DFT results

B1 Ca2 Pd6 (space group P4/mmm, no. 123); r2SCAN meta-GGA; field gradient Vzz (Ca): 0.12 ×10²¹ V/m²; field gradient's asymmetry (Ca): 0.00; quadrupole coupling size (Ca): 0.120 MHz; highest NQR line (Ca): 0.026 MHz; field gradient Vzz (B): -0.29 ×10²¹ V/m²; field gradient's asymmetry (B): 0.00
TaCoCuAl (space group F-43m); r2SCAN meta-GGA; cohesive energy with spin-orbit coupling: 5.16 eV/atom
Ca2CuAg (space group P4/mmm); r2SCAN meta-GGA; electrons per atom (filled shells, Cu 3d): 9.9; band centre from the Fermi level (filled shells, Cu 3d): -2.82 eV; electrons per atom (filled shells, Ag 4d): 9.9; band centre from the Fermi level (filled shells, Ag 4d): -5.11 eV
Au6 Hf1 Pd2 (space group C2/m, no. 12); r2SCAN meta-GGA; mean interband ε2 from 800 to 2500 nm: 37
Ca1 P7 (space group P2_1/c, no. 14); r2SCAN meta-GGA; energy above hull: 0.0 meV/atom; cohesive energy: 3.62 eV/atom; density: 2.59 g/cm³
C12H12N2O2S2 (space group P2_1/c, no. 14); r²SCAN+rVV10 shifted to the HSE06 gap; refractive index at long wavelengths: 1.91; electronic permittivity: 3.64; refractive index at 589 nm: 1.99; birefringence at long wavelengths: 0.340; birefringence at 589 nm: 0.399; Abbe number: 15
Cd2Os(CN)6 (cadmium hexacyanoosmate(II)) (space group P-31m, no. 162); r2SCAN meta-GGA; electron density of states mass: 0.70 m_e; effective density of conduction states at 300 K: 1.5e+19 per cm³; distance to the next conduction band: 1.65 eV; hole mass: 1.4 m_e; hole density of states mass: 2.9 m_e; effective density of valence states at 300 K: 1.3e+20 per cm³
Ba5 In1 (space group P4/mmm, no. 123); r2SCAN meta-GGA; net moment: 0.00 μB per atom